Calculated properties

- Ag<sub>2</sub>CdSiTe<sub>3</sub>Se (Cm), (221)-oriented surface: HSE06, as a correction to r²SCAN+rVV10 ionization energy (HSE06) 5.49 eV, electron affinity χ of the lowest-energy surface calculated with HSE06 4.24 eV
- ordered WGe<sub>0.25</sub>Si<sub>1.75</sub> (P4mm): r²SCAN E<sub>f</sub> -0.24 eV per atom
- Ti<sub>3</sub>Al<sub>7</sub> (C2/m), (001)-oriented surface: the study of adsorption in HSE06 (starting from r²SCAN's structures) hydrogen adsorption energy calculated with the HSE06 hybrid functional -0.31 eV, nitrogen adsorption energy calculated with the HSE06 hybrid functional -1.22 eV, E<sub>ads</sub>(H) − E<sub>ads</sub>(N) (HSE06) 0.92 eV
- NaSiBO4 (I-4): HSE calculated minimum direct band gap 7.88 eV
- ZnTiMoO<sub>6</sub> (Pbcn), (010)-oriented surface, slab: large: the study of adsorption in HSE06 (starting from r²SCAN's structures) OH adsorption energy (HSE06) 2.47 eV
- Tl<sub>2</sub>Sc<sub>6</sub>Sb<sub>3</sub>Te<sub>6</sub> (P-31m): r²SCAN G 20 GPa, Young's modulus 51 GPa
- K<sub>3</sub>Sc<sub>10</sub>S<sub>15</sub> (C2/m): r²SCAN E<sub>f</sub> -2.12 eV per atom
- RbSrAu3 (Cmcm): r²SCAN atomic volume 29.2 Å3/atom
- KLaFe<sub>2</sub>Co<sub>2</sub>As<sub>4</sub> (P-4m2): r²SCAN density ρ 5.94 g/cc, energy relative to competing phases 87 meV atom⁻¹, cohesive energy per atom 4.06 eV per atom, total DOS at the Fermi energy 0.25 per eV per atom
- Ba<sub>3</sub>Cu(PF<sub>6</sub>)<sub>8</sub> (Amm2): HSE06+D3 atomic volume 15.3 Å3/atom
- RbIn(CO3)(OH)2 (Cmcm): r²SCAN+rVV10 density ρ 3.85 g/cc, energy relative to competing phases 7 meV atom⁻¹, cohesive energy per atom 4.65 eV per atom
- PbDyCuSe3 (Pnma), As on Se's site: the study of a defect (r²SCAN, against HSE06's band edges) E<sub>f</sub>(defect) at E<sub>F</sub> = (E<sub>V</sub> + E<sub>C</sub>)/2 for the most favorable chemical potentials 0.64 eV